{"compound": "fluorite CaF2(110) on top of monoclinic HfSe3(001)", "method": "r²SCAN+rVV10 with HSE06 band edges", "valence band lineup (film measured from the substrate) [eV]": -3.13, "conduction band lineup (film measured from the substrate) [eV]": 5.54}
{"compound": "hexagonal GaN(10-10) deposited on β-TeO3(01-12)", "method": "r²SCAN+rVV10", "work of separation W_sep [J m⁻²]": 1.84, "shortest interatomic distance across the interface [angstrom]": 1.80, "interface dipole Δ [eV]": -2.96}
{"compound": "cubic BaSnO3(100) deposited on cubic CaS(100)", "method": "r²SCAN+rVV10", "work of separation W_sep [J m⁻²]": 1.88, "shortest interatomic distance across the interface [angstrom]": 2.50, "interface dipole Δ [eV]": -0.350}
{"compound": "YMgIr", "space_group": "P-62m", "system": "(21-30) surface", "method": "DFT (r2SCAN)", "γ_surf [J m⁻²]": 1.32}